Formula & Space group & System & Functional & Remark & E_vac − E_F [eV] \\
\hline
Cd2Sr & Imma, orthorhombic & (110) surface plane, slab thickness = 8.5 Å & DFT-HSE06 & - & 3.0 \\
Al4CuCo2Ru & I4/mmm, tetragonal & (100) surface plane, slab thickness = 9.8 Å & HSE03 & doubtful & 4.9 \\
ZnMn2C & R-3m, rhombohedral & (11-20) surface plane, slab thickness = 7.0 Å & DFT-PBEsol & - & 4.1 \\
RuTa5 & - & (010) film, roughly 14 Å in thickness, a {110} face of the cubic parent, outermost tantalum substituted with niobium & AM05 & - & 4.1 \\
Ru2WTa3 & P4/mmm, tetragonal & (101) surface plane, slab thickness = 6.0 Å & DFT-r2SCAN & - & 4.3 \\
In2PdCa & - & (001) film, approximately 8 Å thick, with Sn on the outermost In sites & DFT-HSE06 & - & 4.3 \\
In4SbTe3 & I4/mmm & (100) surface, 9.2 Å film & DFT-PBEsol & doubtful & 4.3 \\
La4SrSe5 & I4/mmm, tetragonal & (100) surface plane, slab thickness = 8.5 Å & r2SCAN+D3(BJ) & - & 2.2 \\